Computed values

| Compound | Space group | System | Method | Computed band gap [eV] | expt. |
|---|---|---|---|---|---|
| zinc bromide (ZnBr2) | #122 | (110) surface plane, 8.2 Å film | PBEsol | 3.2 | - |
| Zr2TiS4Se2 | #8 | - | HSE06+D3 | 1.0 | - |
| (10-10)-oriented Pd6AlSn2 surface | #189 | 18.2 Å film | r2SCAN | 0.0 | - |
| Ti3CoS6 | R-3 | - | HSE06 | 0.0 | Co0.3333TiS2 (alloy): band gap = 0 eV (a metal, no gap) |
| Hf2GaN | R3m | (11-20) surface, 9.5 Å film | r2SCAN+D3(BJ)-ATM | 0.0 | - |
| (0001)-oriented Fe6Co surface | #166 | 5.7 Å film | BEEF-vdW | 0.0 | - |
| (100)-oriented Ir4Al surface | #87 | 9.0 Å film | HSE06 | 0.0 | - |
| (100)-oriented TlSe-type In0.5Ga0.5Se surface | - | 4.1 Å film | HSE06 | 0.4 | - |